DFT results

Q: What does HSE06 hybrid DFT give for interstitial O near the interface of amorphous Al2O3 on amorphous SiO2 (2.0 Å into the amorphous Al2O3 from interface 1, bonded to 1 Al + 1 O at charge +1, bonded to 3 Al at charge -2) (remark: one site in one model; this method missed its lab check)?
A: The isotropic HFCC (17O) of the atom with the largest spin population, charge state +1 is -47.7 MHz.

Q: What does HSE06 hybrid DFT give for O_i near the o-HfO2(100)/a-SiO2 interface (5.6 Å into the orthorhombic HfO2 from interface 2, bonded to 3 Hf + 1 O at charge 0, bonded to 3 Hf at charge -2) (remark: one site in one model; this method missed its lab check)?
A: The isotropic HFCC (17O) of the atom with the largest spin population, charge state -1 is -73.8 MHz.

Task: estimate the HSE06+D3(BJ) result for an interstitial O defect in the near-interface region of an amorphous HfO2/monolayer WS2 stack (3.7 Å from interface 2 in a-HfO2, bonded to 2 Hf for q = 0 and to 4 Hf for q = -2) (remark: one site in one model; its depth differs with its charge; this method missed its lab check).
Answer: isotropic HFCC (17O) of the atom with the largest spin population, charge state -1 -48.1 MHz

Task: estimate the HSE06 hybrid DFT result for Ga_Si near the a-SiO2/a-InGaZnO4 interface (model 2) (layer: amorphous SiO2, distance from interface 1: 0.6 Å, bonded atoms: 4 O) (remark: one site in one model; this method missed its lab check).
Answer: isotropic HFCC (17O) of the atom with the largest spin population, charge state 0 -64.8 MHz